Q: What does HSE06 give for substitutional N on the O site (N_O) in periclase (magnesium oxide) (charge +2, spin 1/2, about C2v symmetry, nucleus: Mg with 5 O at 2.01 to 2.11 Å and 1 N at 2.33 Å, 2.33 Å from the atom with the most spin, mean of 2 alike) (remark: this charge is never the stable one)?
A: The ²⁵Mg NQCC is 5.39 MHz, the electric field gradient asymmetry parameter is 0.22, the integrated spin magnetization in the atom's Voronoi volume is 0.022 electrons, the Np↑ − Np↓ in the atom's PAW sphere is 0.003 electrons and the integrated d spin density inside the atomic PAW sphere is 0.003 electrons.